DFT results

At the GGA-PBEsol level, Ge substituting for Al (site 2 of 2) in InAl2P3 (P3m1) (1 in 8) (remark: doubtful: the moment doesn't fit the electron count, so bands are partly filled on this k-mesh) shows a theoretical widest gap near the Fermi level of 0.231 eV and a theoretical gap between filled and empty levels of 0.000 eV. According to r²SCAN, the (100) surface of B3Al2As5 (C2) (8.2 Å film) has an electron affinity of 3.9 eV.